Calculated properties

Within rev-vdW-DF2, loss of one H atom from adsorbed CH3N to the surface, forming CH2N* and H*, on Si-terminated TiSi2 (C54) (111) (remark: not checked against measurements) is found to have a reaction energy at infinite separation of the adsorbed species of 0.61 eV.
dissociation of adsorbed CH3CHCH2 into CH3CHCH* and H* on Si-terminated t-MoSi2(112) (tetragonal) was studied in RPBE//rev-vdW-DF2 (remark: not checked against measurements), where its reaction energy at infinite separation of the adsorbed species equals -0.24 eV.
Within HSE06-D3(BJ)//r2SCAN+rVV10, the reaction OH* + tBuCOOH → O2CtBu* + H2O (tBuCOOH = pivalic acid) on methyl-terminated amorphous SiO2 with residual OH (2.8 Si-CH3 and 1.4 OH per nm²), a model of SiOCH (1.45 nm² supercell) (remark: not checked against measurements; one patch of a glass that a learned potential made; the slab may have a lower form) is found to have an adsorbed-product state energy with respect to the isolated reactants of -0.21 eV, a reaction energy to the fully separated products, referenced to the separated reactants of -0.11 eV and a desorption energy E_des of the gas-phase product of 0.10 eV.
Within r2SCAN+rVV10//rev-vdW-DF2, the surface reaction CH3CH(ads) + O(ads) → CH2CH(ads) + OH(ads) on Ru(10-11) (remark: not checked against measurements) is found to have a reaction energy at infinite separation of the adsorbed species of 0.26 eV.
the reaction CH3C(O)CHCCH2* + O* → CH3C(O)CHCCH* + OH* on Mo(321) was studied in r2SCAN+rVV10//rev-vdW-DF2 (remark: not checked against measurements), where its reaction energy at infinite separation of the adsorbed species equals -0.14 eV.
CH3Br(ads) → CH3(ads) + Br(ads) on Al3Sc(111) with mixed Al/Sc termination was studied in r2SCAN+rVV10//rev-vdW-DF2 (remark: not checked against measurements), where its reaction energy at infinite separation of the adsorbed species equals -1.82 eV.
Within rev-vdW-DF2, Co(0001): AlH2(N(CH3)3)* -> AlH(N(CH3)3)* + H* (remark: this method puts whole depositions too far uphill) is found to have a reaction energy at infinite separation of the adsorbed species of -0.12 eV.
Within r2SCAN+rVV10//rev-vdW-DF2, the reaction EtCpH* → (EtCp)* + H* on Ru/Si-terminated CsCl-type RuSi(110) (EtCpH: 1-ethylcyclopentadiene) (remark: not checked against measurements) is found to have a reaction energy at infinite separation of the adsorbed species of 0.17 eV.
The reaction HfCp2Me2 → Hf(C5H5)2Me* + Me* (HfCp2Me2 = bis(cyclopentadienyl)dimethylhafnium) at a full inhibitor layer of aniline (bound by aniline → C6H6N* + ½ H2; 2.0 per nm²) on bare W(110) surface (1.48 nm² supercell) was studied in r2SCAN+rVV10 (remark: not checked against measurements), where its adsorbed-product state energy with respect to the isolated reactants equals -0.02 eV.
The etch step (*Si)SiBr3 → *SiBr + SiBr2(g) (SiBr2 leaving; once the site has reacted with 2 HBr) on Si(100)(2×1)-Br, one Br atop each dimer atom (1.18 nm² surface cell) was studied in HSE06-D3(BJ)//r2SCAN+rVV10 with a CCSD(T) cluster correction (remark: not checked against measurements; includes the strain of a crowded layer), where its ΔE_rxn (to adsorbed products) equals 0.16 eV.
NH* + O* → OH* + N* on an Si-terminated Mo3Si(110) slab was studied in RPBE//rev-vdW-DF2 (remark: not checked against measurements), where its reaction energy at infinite separation of the adsorbed species equals 0.46 eV.
The reaction [C5H7O2]* + MoCp2H2 → H* + [C5H7O2]MoH(C5H5)2 (MoCp2H2 = bis(cyclopentadienyl)dihydridomolybdenum) at a full inhibitor layer of acetylacetone (enol) (bound by Hacac + NH2* → C5H7O2* + NH3; 3.4 per nm²), less one molecule per cell, on a-Si3N4 with an areal density of 4.3 per nm² for NH2 and 4.3 per nm² for NH (1.16 nm² supercell) was studied in optB88-vdW//r2SCAN+rVV10 (remark: not checked against measurements; its edge-sharing tetrahedra may be unusually reactive; one patch of a glass that a learned potential made; the separated products may be too high; the slab has a lower form), where its reaction energy to the fully separated products, referenced to the separated reactants equals 1.46 eV.